Computed values

Within r²SCAN, Si substitution for Mo at the (114)[1-10] symmetric tilt GB in C11b-type MoSi2 (antisite coverage of 1 atom per 0.81 nm²) (remark: not checked against measurements) is found to have a segregation energy at the most stable site, relative to a substitutional site in bulk MoSi2 (negative = favorable segregation) of -2.78 eV.